First-principles data

Fe-Co-Ni compound Fe$_2$Co$_3$Ni [P3m1, #156], biaxially strained by +3% in the (11$\bar{2}$0) plane, cell otherwise fixed
functional: MACE-MPA-0 (machine-learned potential)
energy relative to the unstrained cell: 23.22 meV/atom
mean in-plane stress, positive in tension: 10.40 GPa

matlockite-type YOCl, [001], [100] shear strain component = +2.25%
functional: r2SCAN
energy relative to the unstrained cell: 0.820 meV/atom
shear stress: 0.690 GPa

MgO (magnesium oxide) [Fm$\bar{3}$m, #225], -1.6% biaxial strain parallel to (001)
functional: rigid-ion Morse (force field)
energy relative to the unstrained cell: 5.327 meV/atom
mean in-plane stress, positive in tension: -5.830 GPa

InBPAs [P3m1, #156], +0.8% biaxial strain parallel to (10$\bar{1}$0)
functional: PET-OMAD-S (machine-learned potential)
energy relative to the unstrained cell: 1.256 meV/atom
mean in-plane stress, positive in tension: 1.354 GPa

Mg$_2$Cd$_2$SeTe$_3$ [Cm, #8], +1.6% uniaxial deformation along [001], cell otherwise fixed
functional: PBEsol
energy relative to the unstrained cell: 1.238 meV/atom
uniaxial stress, positive in tension: 0.905 GPa

Pb$_2$LaNbO$_6$ (lead lanthanum niobium oxide) [Pmm2, #25], uniaxial strain ∥ [001]: -2%
functional: MACE-MPA-0 (machine-learned potential)
energy relative to the unstrained cell: 0.656 meV/atom
uniaxial stress, positive in tension: -0.569 GPa

Ba$_2$SrTi$_3$O$_9$ (barium strontium titanium oxide) [P4mm, #99], +1.6% biaxial strain parallel to (001)
functional: PET-MAD-S 1.6 (machine-learned potential)
energy relative to the unstrained cell: 5.742 meV/atom
mean in-plane stress, positive in tension: 4.749 GPa

TiTaNbMo3 [Cmm2], +0.75% shear strain between [001] and [010]
functional: PET-OMat-S (machine-learned potential)
energy relative to the unstrained cell: 0.190 meV/atom
shear stress: 0.494 GPa

Nb-W-Mo compound Nb$_4$W$_3$Mo [Pm, #6], -1.5% biaxial strain parallel to (001)
functional: PET-MAD-S 1.6 (machine-learned potential)
energy relative to the unstrained cell: 6.046 meV/atom
mean in-plane stress, positive in tension: -3.884 GPa

beta-MnO$_2$ [P4$_2$/mnm, #136], +2.4% biaxial strain parallel to (001)
functional: PW91
remark: doubtful: it includes the strain energy of another functional's geometry
energy relative to the unstrained cell: -3.286 meV/atom

InAlAsP [Pmm2], +1% uniaxial strain along [100]
functional: PET-OMAD-S (machine-learned potential)
energy relative to the unstrained cell: 0.613 meV/atom
uniaxial stress, positive in tension: 0.839 GPa

Au5Ga [R32], +1% biaxial strain in the (11-20) plane
functional: MACE-MPA-0 (machine-learned potential)
energy relative to the unstrained cell: 0.292 meV/atom
mean in-plane stress, positive in tension: 0.260 GPa

GeSi$_9$ [R3m, #160], uniaxial strain ∥ [0001]: -0.8%
functional: PET-OMAD-S (machine-learned potential)
energy relative to the unstrained cell: 0.586 meV/atom
uniaxial stress, positive in tension: -1.169 GPa

GaAlNAs [P3m1, #156], -3% biaxial strain parallel to (0001)
functional: r2SCAN
energy relative to the unstrained cell: 19.43 meV/atom
mean in-plane stress, positive in tension: -6.674 GPa

NaBaHfBiO6 [F-43m], -0.75% uniaxial strain along [110]
functional: PBE
energy relative to the unstrained cell: 0.542 meV/atom
uniaxial stress, positive in tension: -1.432 GPa

ZnIn$_2$Se$_4$ (zinc indium selenide) [Aem2, #39], +2.4% biaxial strain parallel to (001)
functional: PET-MAD-S 1.6 (machine-learned potential)
energy relative to the unstrained cell: 4.580 meV/atom
mean in-plane stress, positive in tension: 1.077 GPa